According to RPBE ΔSCF on r2SCAN+rVV10 geometries, a C atom (in CH3; bonded to 3 H, and to 3 Mo of the surface) of reacted SiMe3F (split into C2H6FSi (on Mo) and CH3 (on Mo)) on bare Mo(110) (coverage 0.89 per nm²) (remark: not checked against measurements; other products may be lower) has a core-level C 1s binding-energy shift (relative to C bonded to 3 H and Si in gaseous SiMe3F, after adding the adsorbate-free surface's work function) of -1.44 eV.
At the RPBE level, a single Co adatom on the Ta(110) surface whose outermost layer is one-quarter Pt (remark: not checked against measurements; the added element's arrangement is assumed) shows a ΔE_hop, easy direction of 0.700 eV and an E_exch, barrier for swapping with a top-layer atom of 0.654 eV.